Simulation summary

Crystal, Symmetry, Case, Theory, Remark, Largest single-site spin moment (m_max) [Bohr magnetons]
Cr6Rh5Pt, "Immm, no. 71", -, v2-sregTM, "doubtful: the run may have ended in a false, metastable or unconverged electronic or spin state", 2.180
Ta2VO6, "C2/m, no. 12", -, r2SCAN-L, -, 2.622
FeWO4Cl, "P4/nmm, no. 129", "2D sheet, 1L", DFT-r2SCAN, not the ground state, 4.045
BaVS2O8, "R-3, no. 148", -, TASK, -, 2.785
YMoO4, "I41/amd, no. 141", -, DFT-HSE06, -, 0.522
wolframite-type scandium tantalate, -, "Mo_Ta, 1 in every 4 substituted", DFT-r2SCAN, doubtful: two programs disagree under PBEsol, 0.828
CsRbHgTe, "F-43m, no. 216", "Sb_Te, 1 in every 8 substituted", DFT-HSE06, "doubtful: differences from other cells or methods may come from unequal k-meshes, smearings or other settings", 0.449
scheelite-type lutetium orthovanadate, -, "C_O, 1 in every 16 substituted", DFT-PBEsol, "doubtful: differences from other cells or methods may come from unequal k-meshes, smearings or other settings", 0.797
NpOSe, "P4/nmm, no. 129", -, DFT-PBEsol, -, 2.700
ZnReF6, R-3, "(11-20) surface, 5.2 Å film", DFT-PBEsol, -, 1.552
Ca2MnSbO6, C2/m, -, DFT-r2SCAN, not the ground state, 3.434
AcCuTeO6 (11-20) surface, "P312, no. 149", 10.4 Å thick film, DFT-r2SCAN, -, 1.016
CsAgRuBr6, P312, -, TASK, -, 1.312
LaMnSbO6 (11-20) surface, "P312, no. 149", 5.1 Å thick film, TASK, -, 2.957
NiTeO4 (110) surface, "Imma, no. 74", 8.5 Å thick film, DFT-HSE06, not the ground state, 1.022
MnVP2O8F2, "P-1, no. 2", -, r2SCAN+rVV10, -, 3.409